DFT results

Crystal, Space group, System, Theory, Result, measured
Rb2K3TlCd2Ga2Se8, "P21, #4", temperature: 300, Boltzmann equation in r2SCAN, "mean κ_lat at T = 300 K obtained by solving the phonon Boltzmann equation with r2SCAN force constants 0.27 W/(m K); minimum principal component of κ_ph(300 K) from the BTE at the r²SCAN level 0.22 W/(m K); anisotropy factor κ_lat(max)/κ_lat(min) at T = 300 K from the BTE with the r2SCAN meta-GGA 1.67; mean relative phonon linewidth at 300 K (BTE, r2SCAN) 6.43 %; wave-like tunneling fraction of the lattice thermal conductivity at 300 K from the Boltzmann transport equation with r2SCAN 55.23 %", -
Sr2Sn, "Pnma, #62", temperature: 300, Boltzmann equation in r2SCAN, "mean κ_lat at T = 300 K obtained by solving the phonon Boltzmann equation with r2SCAN force constants 1.05 W/(m K); minimum principal component of κ_ph(300 K) from the BTE at the r²SCAN level 1.01 W/(m K); anisotropy factor κ_lat(max)/κ_lat(min) at T = 300 K from the BTE with the r2SCAN meta-GGA 1.07; mean relative phonon linewidth at 300 K (BTE, r2SCAN) 2.06 %; wave-like tunneling fraction of the lattice thermal conductivity at 300 K from the Boltzmann transport equation with r2SCAN 11.92 %", -
ordered CsCdIn0.5Al0.5Te3, "C2/c, #15", temperature: 300, Boltzmann equation in r2SCAN, "mean κ_lat at T = 300 K obtained by solving the phonon Boltzmann equation with r2SCAN force constants 0.27 W/(m K); minimum principal component of κ_ph(300 K) from the BTE at the r²SCAN level 0.18 W/(m K); anisotropy factor κ_lat(max)/κ_lat(min) at T = 300 K from the BTE with the r2SCAN meta-GGA 1.78; mean relative phonon linewidth at 300 K (BTE, r2SCAN) 5.86 %; wave-like tunneling fraction of the lattice thermal conductivity at 300 K from the Boltzmann transport equation with r2SCAN 44.49 %", -
BN, F-43m, "temperature: 300, grain: 20", Boltzmann equation in r2SCAN+rVV10, "mean κ_lat at T = 300 K obtained by solving the phonon Boltzmann equation with r2SCAN force constants 867.82 W/(m K); minimum principal component of κ_ph(300 K) from the BTE at the r²SCAN level 867.82 W/(m K); anisotropy factor κ_lat(max)/κ_lat(min) at T = 300 K from the BTE with the r2SCAN meta-GGA 1.00; mean relative phonon linewidth at 300 K (BTE, r2SCAN) 0.00 %; wave-like tunneling fraction of the lattice thermal conductivity at 300 K from the Boltzmann transport equation with r2SCAN 0.00 %; r²SCAN+rVV10 κ_l,avg at T = 300 K and grain size d = 20 nm 68.7 W/(m K)", "thermal conductivity = 6 W/(cm K) (cubic, 300 K)"